Computed values

Crystal & Symmetry & Case & Functional & Remark & Formation enthalpy [eV] \\
\hline
trigonal magnesium mercury zinc telluride Mg$_2$HgZn$_3$Te$_6$ & P3m1, #156 & neutral Zn-on-Mg antisite (Zn$_\text{Mg}$) (site 2 of 2), 36-atom cell, μ$_i$ = μ$_i$(pure element) & vdW-DF-cx & doubtful: it includes the strain energy of another functional's geometry & 1.2 \\
TiMnCoGa & F-43m & neutral Ga-on-Ti antisite, 32-atom cell, from the pure elements & r2SCAN & doubtful & 0.4 \\